the reaction SiFCH3* → CH3* + SiF* on Ir(111) / rev-vdW-DF2 / C–Si distance in the transition state, breaking bond 2.13 angstrom / ν‡ (magnitude of the imaginary frequency, fixed slab) 113 cm⁻¹ / net Bader charge of the adsorbate at the transition state 0.98 e / ΔE_ZPE‡ for the forward reaction -0.02 eV
Ru (0001), bare, reaction Ru(EtCp)2 → C14H17Ru* + H* (by C-H scission; Ru(EtCp)2 = bis(ethylcyclopentadienyl)ruthenium) at a full inhibitor layer of hexamethyldisilazane (bound by SiMe3(NHSiMe3) → Si2C6H18N* + ½ H2; 1.9 per nm²), 10 Pa gas pressure, 1.57 nm² cell / transition-state theory on rev-vdW-DF2//r2SCAN+rVV10 (remark: not checked against measurements; with estimated vibrations) / Arrhenius E_a of the reaction from the adsorbed state at 250 °C 0.78 eV / log k (base 10, k in s⁻¹) for the surface reaction from the adsorbed state at 250 °C 5.4 / lg(k_rev/s⁻¹), T = 250 °C 10.1 / log10 of the reaction probability at 250 °C -7.9